Calculated properties

With r2SCAN, we obtain for a Ga atom (bonded to 5 O; to 4 O without the defect; 2.47 Å from the defect) at interstitial H (charge -1; as a hydroxyl; nearest metals Ga at 2.5 Å, In at 2.7 Å, Ga at 2.9 Å, In at 2.9 Å and Ga at 3.1 Å) in amorphous InGaZnO_x (In/Ga/Zn molar ratio 2/3/1) (remark: not checked against measurements; a learned potential made the glass; metals trap two of the electrons, and in HSE06 such forms are almost never as stable as charge +1; without the cell's charged background, about 0.2 eV higher per unit of positive charge; with the core hole its sign may differ) a Ga 1s binding energy shift without final-state effects, relative to the Ga average in the defect-free film of -0.12 eV and an initial-state ΔBE(Ga 1s) vs. the same atom without the defect of -0.02 eV.